Calculated properties

- diamond cubic Si, zinc on a lattice site (Zn_Si), 1×10^20 uncharged defects per cm³, each with 2 unpaired electrons: PBEsol (partly with r2SCAN force constants) + T-matrix and Boltzmann transport (remark: the same calculation in r2SCAN missed its lab check; leaves out scattering by the defect's spin or reorientation; rough, as its electronic state depends on the k-points) lattice thermal conductivity at 300 K (with only the defect's mass change) 93.2 W/(m K), lattice thermal conductivity at 300 K (with only the defect's force-constant change) 71.7 W/(m K)
- SiF4(ads) on surface-fluorinated α-phase Al2O3(0001) with 15.3 bridging F per 100 Å², undissociated, 0.73 molecules/nm²: r2SCAN+rVV10 net Bader charge on the adsorbate 0.00 e, vacuum level shift on adsorption 0.00 eV
- gas-phase DEA channel PdO(OH) + e⁻ → PdO + OH⁻: r2SCAN-D4//ωB97X-D3(BJ) (remark: not checked against measurements) thermochemical threshold energy at 0 K 1.53 eV
- transition state 3 of the Si(OSiH3)F2-OSiH3 + H2PO4⁻ reaction in water (Si–O scission pathway, cluster model of SiO2), 3 further explicit waters, etchant at 1 mol/L, associative path; at this point: H transfer: ωB97M-V/SMD//B3LYP-D4 Si-O Wiberg bond order (bond to the leaving group) 0.42, intrinsic atomic orbital charge on the central Si 1.90 e, intrinsic atomic orbital charge on the leaving O -0.87 e
- gaseous InH2(NMe2), name: (dimethylamido)dihydridoindium: B2GP-PLYP-D3(BJ)//ωB97X-D3(BJ) (remark: not checked against measurements) vertical ionization energy 7.87 eV, adiabatic ionization energy 7.39 eV, adiabatic electron affinity 0.37 eV, anion vertical detachment energy 1.09 eV
- monoclinic ZrO2 (space group No. 14), interstitial nitrogen atom (N_i), charge +2, spin 1/2, about C1 symmetry, nucleus: O with 4 Zr at 2.10 to 2.27 Å, 2.46 Å from the atom with the most spin: hybrid DFT (HSE06) principal ¹⁷O hyperfine value (smallest in size) -9.07 MHz, principal ¹⁷O hyperfine value (middle in size) -9.09 MHz, principal ¹⁷O hyperfine value (largest in size) -19.3 MHz, core-polarization part of the isotropic ¹⁷O hyperfine coupling 2.40 MHz
- Al substituting for Ni at the coincidence interface of NiAl(110) with Si-terminated 3C-SiC(111), antisite defect on an Ni site 1.1 Å off the interface plane, 1 antisite per 1.16 nm², 10:14 surface-cell ratio, 10.9° in-plane rotation, SiC under 1.4% and -0.6% strain: DFT (r2SCAN) (remark: not checked against measurements; an idealized interface, with no sites tried inside the SiC) segregation energy from a substitutional site in bulk NiAl (negative if bound) -0.65 eV
- amorphous InGaZnO4 cooled from the melt at 3 K/ps, mean spectrum of 8 random O atoms, defect-free quenched configuration #3, spectral broadening 1 eV, measured ZnO peak used as the energy calibration standard: r2SCAN with a full core hole (remark: not checked against measurements; a learned potential made the glass) peak cross-section of the O K-edge absorption (the only peak) 1.02 Mb
- B + Y system (two neutral atoms in free space), lowest of the calculated electronic states: scalar-relativistic r2SCAN highest occupied orbital energy (0.9 Å apart) -5.29 eV, highest occupied orbital energy (1 Å apart) -5.10 eV, highest occupied orbital energy (1.1 Å apart) -4.95 eV, highest occupied orbital energy (1.2 Å apart) -4.88 eV, highest occupied orbital energy (1.3 Å apart) -4.73 eV, highest occupied orbital energy (1.4 Å apart) -4.28 eV
- 1L-MoS2 after S → 2 O exchange at 11.5 S sites per nm², 1.40 nm² supercell: r2SCAN+rVV10 (remark: a rebuilt layer, which a real surface needn't reach) highest occupied level of the slab (relative to vacuum) -7.23 eV, lowest unoccupied level of the slab (relative to vacuum) -6.30 eV
- reaction RhF* + H* → Rh* + HF* on Si-terminated MnP-type RhSi(011) (axes b < a < c): harmonic transition-state theory on rev-vdW-DF2 (remark: this method missed its lab check on barriers; the saddle is only one stage's, and another may be higher; the barrier may be far too high, as the path may not begin at the reactant's lowest pose; the path may not begin at the reactant's pose; DFT didn't follow the whole path) log10 of the backward rate constant in s⁻¹ (300 °C, per site at unit coverages) 10.3
- thermal ALD of TiSi2 on Si-terminated C54-TiSi2(111) from Ti(CH3)2Cp2, then SiH3CH3, doses: 10 Pa for 2 s then 100 Pa for 10 s, with 5 s purges: a mean-field microkinetic model on rev-vdW-DF2 (worse than guessing on published processes) (remark: this model missed its lab check; the model has no sink for the precursor's carbon, so any that stays limits growth; saturation is unsure, as dense layers rebuild the surface; no growth of TiSi2, with solid SiC favoured; that may be false, as this functional puts deposition too far uphill) net Si growth per cycle (100 °C) 0.00 atoms/nm², net Ti growth per cycle (100 °C) 0.00 atoms/nm²
- amorphous In2O3 (a-In2O3), In atom (with a share of the trapped electrons; neighbours O at 2.14, 2.22, 2.23, 2.25 and 2.32 Å; nearest metal In at 2.94 Å; 2.48 Å from the defect) at interstitial H (charge -1; as a hydroxyl; nearest metals In at 2.5 Å, In at 2.5 Å, In at 2.6 Å, In at 2.8 Å and In at 2.8 Å): LAK ΔSCF on r2SCAN geometries (remark: not checked against measurements; a learned potential made the glass; it may ionize in a larger cell; metals trap two of the electrons, and in HSE06 such forms are almost never as stable as charge +1; includes a lasting rearrangement of the glass; without the cell's charged background, about 0.2 eV higher per unit of positive charge) core-level In 3d binding-energy shift (relative to its element's mean in the defect-free film) -0.71 eV
- clean (0001) surface of ruthenium, one impact of a neutral 5 eV F atom, normal incidence, aimed 0.1 Å from the topmost Ru atom, impact parameters 0.10 Å to top-layer Ru and 1.48 Å to Ru lying 2.0 Å below the top, slab temperature 0 K, at maximum force on the projectile: r2SCAN+rVV10 on r2SCAN geometries (remark: not checked against measurements; one trajectory, not a mean) potential energy (relative to the slab at rest and the projectile far away) 3.64 eV
- HfZrO4 (space group No. 7), silicon at the hafnium position (Si_Hf), alloy with ordered site occupancies, energetically preferred defect structure taken separately for each charge: DFT (r2SCAN) (remark: not checked against measurements) transition level above valence band (0/-1) 4.00 eV, pressure coefficient of the transition level's height above the valence band (0/-1) -23 meV/GPa, pressure coefficient of the transition level's depth below the conduction band (0/-1) 36 meV/GPa
- Lu4B3C4 (space group P-1), r2SCAN structure, axes a < b < c: r2SCAN + Boltzmann transport with a constant relaxation time (remark: this method missed its lab check on Hall coefficients for a constant mean free path; the mean Hall coefficient's sign depends on the scattering that is assumed; so anisotropic that a polycrystal's value can lie far from the mean) ordinary weak-field Hall coefficient at 295 K (negative if electron-like) (averaged over directions) -0.549 ×10⁻¹⁰ m³/C